DFT results

1. interstitial Rh in amorphous Ti₃₅Al₁₅N₅₀, relaxation started from the biggest holes in the network, averaged over sites: r2SCAN (remark: not checked against measurements; a learned potential made the glass) dissolution energy relative to bulk Rh 0.84 eV
2. one Ru atom inserted into an a-C:H network containing 36% hydrogen, charge state q = -1, electron chemical potential at midgap, average over the cells' most stable sites: DD-PBE0 on r²SCAN geometries (remark: not checked against measurements; the glass is a bond-switching model; the glass settled further in some cells) solution energy referenced to the isolated Ru atom -1.98 eV
3. copper dialuminide in I4/mcm, #140, Hf_Cu: r2SCAN (remark: not checked against measurements) defect formation energy of dissolved Hf, chemical potentials fixed by bulk Hf and bulk Cu 2.02 eV
4. ruthenium in P6₃/mmc, #194, Br–vacancy complex, Br neighboring 12 Ru, incl. vacancy formation, μ_Br from Br₂(g): PBEsol on rescaled r²SCAN geometries (remark: not checked against measurements) solution energy without ZPE correction 3.61 eV, zero-point-corrected dissolution energy (zero-point term from r²SCAN) 3.61 eV
5. aluminum in Fm3̄m, #225, Oᵢ, energetically favored site, oxygen surrounded by 4 Al, supplied by H₂O decomposition giving off H₂: r²SCAN+rVV10 on rescaled r²SCAN geometries (remark: the same calculation in r2SCAN missed its lab check on heats of solution) solution energy without ZPE correction -1.15 eV, zero-point-corrected dissolution energy (zero-point term from r²SCAN) -1.37 eV
6. Al₃Ru₂ in I4/mmm, #139, Cl bound to the Al vacancy, symmetry-distinct Al site of lowest energy, 4 Cl–Ru and 5 Cl–Al contacts, vacancy creation included, Cl₂ gas and elemental Al as reservoirs: r²SCAN+rVV10 on rescaled r²SCAN geometries (remark: not checked against measurements) solution energy without ZPE correction 2.75 eV, zero-point-corrected dissolution energy (zero-point term from r²SCAN) 2.79 eV
7. WSi2 in I4/mmm, Al on Si's site: PBEsol on r²SCAN geometries (remark: not checked against measurements; may not be converged with the cell's size) defect formation energy of dissolved Al, chemical potentials fixed by bulk Al and bulk Si 0.15 eV
8. zirconium nitride in Fm3̄m, #225, Alᵢ: RPBE on r²SCAN geometries (remark: not checked against measurements) dissolution energy of Al, referenced to bulk Al 7.93 eV
9. nickel monoaluminide in Pm3̄m, #221, Mn_Ni, chemical-potential range limited by precipitation of the pure elements or by vacancies forming spontaneously, without other compounds as competing phases: RPBE on r²SCAN geometries (remark: not checked against measurements) heat of solution of bulk manganese at the Ni-rich limit 1.16 eV, heat of solution of bulk manganese at the Al-rich limit 0.12 eV
10. pentatitanium trisilicide in P6₃/mcm, #193, Ruᵢ: RPBE on r²SCAN geometries (remark: not checked against measurements) dissolution energy of Ru, referenced to bulk Ru 1.11 eV
11. an extra W atom in amorphous Ta50C25N25, relaxed from the largest voids, mean over sites: r2SCAN (remark: not checked against measurements; a learned potential made the glass; the glass settled further at some sites) dissolution energy relative to bulk W 0.85 eV
12. titanium diboride in P6/mmm, #191, Ru_Ti: optB86b-vdW on r²SCAN geometries (remark: not checked against measurements; may not be converged with the cell's size) defect formation energy of dissolved Ru, chemical potentials fixed by bulk Ru and bulk Ti 3.94 eV
13. an extra Ru atom in amorphous SiOCN with 11% H, charge -1, Fermi level at mid-gap, mean over cells' lowest sites: r²SCAN+rVV10 on r²SCAN geometries (remark: not checked against measurements; the glass is a bond-switching model) dissolution energy relative to bulk Ru 3.43 eV, solution energy referenced to the isolated Ru atom -3.24 eV
14. ruthenium monosilicide in Pm3̄m, #221, O bound to the Si vacancy, O adjacent to 1 Si, relative to the vacancy-free host and O₂ gas, pure Si as reservoir for the removed Si: RPBE on rescaled r²SCAN geometries (remark: not checked against measurements) solution energy without ZPE correction 1.45 eV, zero-point-corrected dissolution energy (zero-point term from r²SCAN) 1.48 eV
15. tantalum in Im3̄m, #229, Siᵢ: PBEsol on r²SCAN geometries (remark: not checked against measurements) dissolution energy of Si, referenced to bulk Si 2.53 eV
16. interstitial Ta in amorphous MoN, relaxation started from the biggest holes in the network, averaged over sites: RPBE on r²SCAN geometries (remark: not checked against measurements; a learned potential made the glass) dissolution energy relative to bulk Ta -1.02 eV
17. interstitial Na in amorphous Ti₄₂Si₈N₅₀, relaxation started from the biggest holes in the network, averaged over sites: PBEsol on r²SCAN geometries (remark: not checked against measurements; a learned potential made the glass) dissolution energy relative to bulk Na -0.41 eV
18. interstitial Mg in amorphous SiO₂, charge state q = +2, electron chemical potential at midgap, average over the cells' most stable sites: r2SCAN (remark: not checked against measurements; a learned potential made the glass) dissolution energy relative to bulk Mg -0.04 eV, solution energy referenced to the isolated Mg atom -1.75 eV
19. interstitial Ru in amorphous GeSe₂, charge state q = +2, electron chemical potential at midgap, average over the cells' most stable sites: DD-PBE0 on r²SCAN geometries (remark: not checked against measurements; a learned potential made the glass; the guest binds to a flaw of the glass in some cells) solution energy referenced to the isolated Ru atom -5.08 eV
20. scandium trialuminide in Pm3̄m, #221, He bound to the Sc vacancy, 12-fold Al-coordinated He, E_f(V_Sc) included, relative to He(g) and removed Sc in its elemental phase: r2SCAN (remark: not checked against measurements) solution energy without ZPE correction 3.26 eV, heat of solution with zero-point correction 3.33 eV
21. Si₃N₄ (amorphous), one N2 molecule, energetically preferred site in one glass model, centered 2.61 Å from the nearest atom of the unperturbed network, closest approach N–Si at 2.21 Å: PBE0-D3(BJ) on r²SCAN+rVV10 geometries (remark: not checked against measurements; a learned potential made the glass; for the intact gas, which may also react with the glass) ΔE_sol (free gas → dissolved state, negative if exothermic) 0.55 eV
22. amorphous organosilicate dielectric (SiCOH) averaging 0.33 methyl groups per silicon atom (simulated as Si₃₀C₁₀O₅₅H₃₀), one NH3 molecule, guest in the most stable position of one cell, its centre 2.68 Å from the nearest atom of the empty glass, nearest guest–host pair H–H at 2.51 Å: r²SCAN+rVV10 (remark: not checked against measurements; the glass is a bond-switching model) ΔE_sol (free gas → dissolved state, negative if exothermic) -0.46 eV, zero-point correction to the dissolution energy 0.06 eV
23. tungsten carbide in P6̄m2, #187, Ag_C: PBEsol on r²SCAN geometries (remark: not checked against measurements) defect formation energy of dissolved Ag, carbon chemical potential from diamond, Ag from its bulk 10.02 eV
24. an extra La atom in amorphous Si2N2O, charge +2, Fermi level at mid-gap, mean over cells' lowest sites: PBEsol on r²SCAN geometries (remark: not checked against measurements; a learned potential made the glass; charge or spin leaves the guest in some cells; the guest binds to a flaw of the glass in some cells; the glass settled further in some cells; this method may prefer other sites) dissolution energy relative to bulk La -0.69 eV, solution energy referenced to the isolated La atom -5.44 eV
25. added gallium atom in amorphous silicon oxycarbide with 9% C and no H, charge state q = +2, electron chemical potential at midgap, average over the cells' most stable sites: r²SCAN+rVV10 on r²SCAN geometries (remark: not checked against measurements; the glass is a bond-switching model; charge or spin leaves the guest in some cells) dissolution energy relative to bulk Ga 3.19 eV, solution energy referenced to the isolated Ga atom 0.16 eV
26. interstitial Cu in amorphous Si₄O₅N₂, charge state q = -1, electron chemical potential at midgap, average over the cells' most stable sites: PBEsol on r²SCAN geometries (remark: not checked against measurements; a learned potential made the glass) dissolution energy relative to bulk Cu 1.88 eV, solution energy referenced to the isolated Cu atom -2.20 eV
27. gold in Fm3̄m, #225, O–vacancy complex, relative to the vacancy-free host, O adjacent to 3 Au, H₂O as O source and H₂ as by-product: r²SCAN+rVV10 on rescaled r²SCAN geometries (remark: not checked against measurements) solution energy without ZPE correction 3.75 eV, zero-point-corrected dissolution energy (zero-point term from r²SCAN) 3.50 eV
28. interstitial Li in amorphous SiO₂, charge state q = +1, electron chemical potential at midgap, average over the cells' most stable sites: r2SCAN (remark: not checked against measurements; a learned potential made the glass) dissolution energy relative to bulk Li -1.76 eV, solution energy referenced to the isolated Li atom -3.34 eV
29. AlIr in Pm3̄m, #221, Nᵢ, most stable site with zero-point energy, N next to 4 Al and 2 Ir, N taken from NH3 with release of H2: r2SCAN (remark: not checked against measurements; the real crystal is probably full of vacancies, unlike this ideal one) heat of solution with zero-point correction 3.93 eV
30. interstitial W in amorphous Ta₄₀W₃₅Si₂₅, relaxation started from the biggest holes in the network, averaged over sites: r2SCAN (remark: not checked against measurements; a learned potential made the glass; the glass settled further at some sites) dissolution energy relative to bulk W 1.46 eV
31. extra ruthenium atom in amorphous hydrogenated silicon carbide (a-SiC:H) with H content of 42%, charge state q = +1, electron chemical potential at midgap, average over the cells' most stable sites: r2SCAN (remark: not checked against measurements; the glass is a bond-switching model) dissolution energy relative to bulk Ru 2.47 eV, solution energy referenced to the isolated Ru atom -3.81 eV
32. interstitial Cu in amorphous HfAl₂O₅, charge state q = -1, electron chemical potential at midgap, average over the cells' most stable sites: HSE06 on r²SCAN geometries (remark: not checked against measurements; a learned potential made the glass; the glass settled further in some cells) solution energy referenced to the isolated Cu atom 0.47 eV